1. In0.1875Al0.4375Ga0.375As/In0.125Al0.1875Ga0.6875As0.8125P0.1875 on In0.375Al0.625As(001): HSE06 + SOC CBO (second layer relative to the first layer) -0.109 eV, VBO (first layer relative to the second layer) -0.138 eV, calculated Eg(first layer) 1.44 eV, calculated Eg(second layer) 1.20 eV
2. In0.5625Al0.4375As0.6875Sb0.3125/GaSb on GaSb(001): HSE06 + SOC CBO (second layer relative to the first layer) 0.250 eV, VBO (first layer relative to the second layer) -0.506 eV, calculated Eg(first layer) 0.846 eV, calculated Eg(second layer) 0.589 eV